formula; symmetry; case; method; remark; result
Na₃LiMgS₃O₁₂; Ia-3; -; DFT (r2SCAN); -; atomic volume 10.8 A^3/atom
Ga₄In₂₀PdRh₁₁Te₄; Amm2; -; DFT (r2SCAN); -; calculated E_g 0.00 eV
anglesite (PbSO4); Pnma; -; G0W0 with spin-orbit coupling; -; calculated E_g 6.14 eV
D022 titanium trialuminide(101) surface; -; -; DFT (r2SCAN); -; work function φ 4.38 eV
intermetallic Mg₄Ag₁₁Be; P4mm; -; DFT (r2SCAN); -; atomic volume 16.9 A^3/atom
Bi2GeO5; Cmc21; element: O, temperature: 1200, vacancies: 2; PET-MAD corrected by r²SCAN, by classical dynamics; -; "log₁₀ D_tr of O (or upper bound) at 1200 K for a vacancy fraction of 2% on its sublattice (classical MD, DFT-corrected potential) -7.02 cm²/s; log σ_ion (or upper bound) for O at T = 1200 K and 2% O-site vacancy concentration -1.46 log₁₀ of S/cm; activation energy for O diffusion with 2% O vacancies from MD with a DFT-corrected potential 0.83 eV"
MgGeSeCl2; P3m1; -; DFT (r2SCAN); -; "theoretical density 3.14 g/cc; decomposition energy ΔE_d (compound minus competing phases) 32 meV atom⁻¹; cohesive energy of the solid 3.50 eV per atom"
GaAsO4; P-421m; (210) surface; DFT (r2SCAN); -; E_surf 1.09 J m⁻²
InFe₁₅GdSi₁₅O₄₈; P1; -; r²SCAN+U; -; bulk modulus 81 GPa
Al₃CuPN₅(111) surface; C222₁; -; r²SCAN+rVV10; may be polar; E_surf 2.69 J m⁻²
Si₁₆S₃₁; P1; -; hybrid DFT (HSE06); -; calculated direct gap E_g^dir 3.21 eV
Al₅Zn₃Be₂As₅Te₅(501) surface; P222₁; -; DFT (r2SCAN); -; E_surf 0.59 J m⁻²
Cu12Cd6Ge5PoTe24; C2; -; HSEsol; -; magnetic moment per atom 0.00 Bohr magnetons per atom
intermetallic Mo₃Pd₂₅In₄(100) surface; Pm-3m; -; DFT (r2SCAN); -; E_surf 1.68 J m⁻²
Cu24AsSe11; P1; -; DFT (r2SCAN); -; magnetic moment per atom 0.00 Bohr magnetons per atom
Mg₂BiSbAs₂Br₄; R3m; -; HSE06+D3; -; formation energy per atom -0.93 eV per atom